Computed values

FePt2Mn (Pmmm, no. 47) / PBEsol (remark: not the ground state) / E_f -0.20 eV/atom
cubic BaZrO3 (Pm-3m), started as Amm2 / LDA (remark: doubtful: it includes the strain energy of another functional's geometry) / E_f -3.82 eV/atom; vs experimental value: formation enthalpy -1769 kJ/mol, or -3.6669 eV/atom (cubic, 298 K)
In4GaAs2Sb3 (R3m, no. 160) / PBE (remark: doubtful: it includes the strain energy of another functional's geometry) / E_f -0.14 eV/atom
BaNiSnTe4 (I-4, no. 82) / PBE / E_f -0.51 eV/atom
ordered Hf0.5Ti0.5Ge (Cmmm, no. 65) / PBEsol / E_f -0.53 eV/atom
MnCd3O4 (Pm-3m, no. 221) / LDA (remark: not the ground state; doubtful: it includes the strain energy of another functional's geometry) / E_f -1.12 eV/atom
Fe3Pt2Mn3 (P-4m2, no. 115) / PBE (remark: not the ground state) / E_f -0.01 eV/atom
IrNi3Si2 (P-3m1) / PET-OMat-S (machine-learned potential) / E_f -0.49 eV/atom
Nb2AsP (Cm) / PBEsol / E_f -0.93 eV/atom
LiAl2 (Fm-3m, no. 225) / WC / E_f 0.24 eV/atom
Si2CGe (Pmn2_1, no. 31) / PBEsol+D3 (remark: doubtful: it includes the strain energy of another functional's geometry) / E_f 0.16 eV/atom
HfMoN2 (P3m1, no. 156) / PBE / E_f -0.84 eV/atom
Cu2PBr (P3m1) / PET-OMAD-S (machine-learned potential) (remark: doubtful: it includes the strain energy of another functional's geometry) / E_f -0.09 eV/atom
ordered Ge0.8Si0.2 (I-4m2, no. 119) / MS2 / E_f 0.02 eV/atom
SiGe2P4 (P2_1/m, no. 11) / PET-OMAD-S (machine-learned potential) / E_f 0.18 eV/atom
Pb2TiRuO6 (P4/mmm, no. 123) / MS2 (remark: doubtful: it includes the strain energy of another functional's geometry) / E_f -1.76 eV/atom
Cd2Zn2Se3Te (Pmm2, no. 25) / PET-MAD-S 1.6 (machine-learned potential) / E_f -0.74 eV/atom
TiWAl2 (Cmmm) / MS2 / E_f -0.19 eV/atom
CdHg3S3Te (Pmm2) / PBE / E_f -0.06 eV/atom
Ni2ZnC (Fm-3m, no. 225) / r²SCAN / E_f 0.86 eV/atom
SnSi5Ge6 (Cm) / rev-vdW-DF2 (remark: doubtful: it includes the strain energy of another functional's geometry) / E_f 0.08 eV/atom
ordered Mg0.4Zn0.6O (Cm, no. 8) / PBE (remark: doubtful: it includes the strain energy of another functional's geometry) / E_f -1.87 eV/atom
SbGa3N2AsP (Cm) / PBE / E_f 0.06 eV/atom
CaCd2Zn5O8 (P3m1, no. 156) / PBEsol / E_f -1.47 eV/atom
HfV2TiSi4 (R3m, no. 160) / r²SCAN / E_f -0.33 eV/atom
CaLaNi2C6 (Fm-3m) / PBEsol / E_f 1.43 eV/atom
Zr2AgNi (P4/mmm) / WC / E_f -0.21 eV/atom
AlBAsSb (R3m) / PET-OMat-S (machine-learned potential) (remark: doubtful: it includes the strain energy of another functional's geometry) / E_f 0.29 eV/atom
HfSTe (R3m, no. 160) / PET-OMat-S (machine-learned potential) (remark: doubtful: it includes the strain energy of another functional's geometry) / E_f -1.03 eV/atom
GaInO3 (R3c, no. 161) / MACE-MPA-0+D3(BJ) (machine-learned potential) / E_f -1.92 eV/atom
NbW2CN2 (P3m1, no. 156) / PBEsol (remark: doubtful: it includes the strain energy of another functional's geometry) / E_f -0.58 eV/atom
SbAgO3 (Fd-3m) / MACE-MPA-0 (machine-learned potential) / E_f -1.18 eV/atom